r²SCAN+rVV10 run on bare amorphous Al2O3, top Al atom (originally bonded to 3 O) carrying 3 Cl and 2 NH3 (the surface has 3 H on its O atoms), 1.11 nm² cell (remark: one patch of a glass that a learned potential made) finished: Bader charge of the Al atom = 2.53 e, total Bader charge of the ligands = -2.50 e, outward shift of the Al atom = 1.96 Å, shortest aluminum–surface bond length = 1.90 Å, number of surface bonds retained by the Al atom = 1